Calculated properties

[r²SCAN] bismuth gallium fluoride (BiGaF6) [R-3, no. 148]: m* of holes parallel to the (001) plane = 3.6 m0, m_h* (∥ c) = 2.0 m0
[r²SCAN] LiPaO3 [Pnma]: hole effective mass along [010] = 0.49 m0, m_h* (∥ c) = 1.8 m0, m*_h,a = 3.0 m0
[r2SCAN+rVV10] C4H14F5N2Sc [Ibam]: m*_h,a = 2.6 m0, m_h* (∥ c) = 14 m0, hole effective mass along [010] = 15 m0
[r2SCAN+rVV10] lithium strontium lead chloride (Li2SrPbCl6) [R3, no. 146]: m* of holes parallel to the (001) plane = 3.0 m0, m_h* (∥ c) = 35 m0
[r2SCAN+U] Mg3Mn3(AsO4)4 [P21/c, no. 14]: hole effective mass along [010] = 49 m0
[r²SCAN] K2LiMnH6 [P-3m1]: m_h* (∥ c) = 30 m0
[r2SCAN+rVV10] barium americium chloride (BaAmCl6) [R-3, no. 148]: m* of holes parallel to the (001) plane = 18 m0, m_h* (∥ c) = 2.7 m0
[r2SCAN+U] Na5LiMn2(CO3)2(PO4)2 [Pm, no. 6]: hole effective mass along [010] = 36 m0
[r²SCAN] NaCa2IO6 [P21/c, no. 14]: hole effective mass along [010] = 14 m0, effective hole mass along a direction tilted 17° from the normal to the a–b plane = 18 m0, effective mass of holes at 17° to the a-axis = 22 m0
[r2SCAN+rVV10] C7H13NO2 [P-1, no. 2]: hole effective mass along [010] = 4.5 m0
[r²SCAN] RbYF4 [Cmcm]: hole effective mass along [010] = 11 m0, m_h* (∥ c) = 23 m0, m*_h,a = 36 m0
[r²SCAN] GaPSeS3 [P1, no. 1]: effective hole mass 14° away from the [1−11] direction = 0.64 m0, effective hole mass 17° away from the [1−1−1] direction = 1.1 m0, effective hole mass 23° away from the [110] direction = 1.8 m0
[r²SCAN] praseodymium tin sulfide (Pr2SnS5) [Pbam, no. 55]: m*_h,a = 0.59 m0, m_h* (∥ c) = 0.68 m0, hole effective mass along [010] = 1.8 m0
[r2SCAN+rVV10] Pb4SeCl6 [Cm, no. 8]: hole effective mass along [010] = 1.8 m0, m_h* (8° from c) = 2.4 m0, hole effective mass at 8° from the normal to the bc plane = 10 m0
[r²SCAN] thallium magnesium protactinium sulfide (Tl3Mg2PaS6) [C2/m, no. 12]: m_h* (⊥ ab plane) = 0.32 m0, m*_h,a = 1.9 m0, hole effective mass along [010] = 2.3 m0
[r2SCAN+rVV10] HgB2F6 [C2/c, no. 15]: m_h* (∥ c) = 4.4 m0, hole effective mass along [010] = 11 m0, hole effective mass perpendicular to the bc plane = 24 m0
[r2SCAN+rVV10] BaAcAsTe [R3m, no. 160]: m* of holes parallel to the (001) plane = 0.66 m0, m_h* (∥ c) = 0.74 m0
[r2SCAN+rVV10] InSnICl2 [P1]: hole effective mass at 8° from the normal to the bc plane = 0.58 m0, effective hole mass 7° away from the [011] direction = 0.77 m0, effective hole mass 8° away from the [01−1] direction = 0.82 m0
[r2SCAN+rVV10] thallium lanthanum yttrium sulfide (Tl3LaY2S6) [C2/m, no. 12]: m_h* (⊥ ab plane) = 0.23 m0, m*_h,a = 0.60 m0, hole effective mass along [010] = 0.60 m0
[r2SCAN+rVV10] C24H34O6 [C2, no. 5]: hole effective mass along [010] = 15 m0
[r2SCAN+rVV10] thallium lead telluride (Tl2PbTe2) [R-3m, no. 166]: m* of holes parallel to the (001) plane = 0.10 m0, m_h* (∥ c) = 0.66 m0
[r²SCAN] BiSc(BO3)2 [R-3, no. 148]: m* of holes parallel to the (001) plane = 1.8 m0, m_h* (∥ c) = 3.5 m0
[r²SCAN] cesium silver rhodium fluoride (CsAgRhF6) [P312, no. 149]: m* of holes parallel to the (001) plane = 15 m0
[r2SCAN+rVV10] Rb3YPu2Se6 [C2/m]: hole effective mass along [010] = 40 m0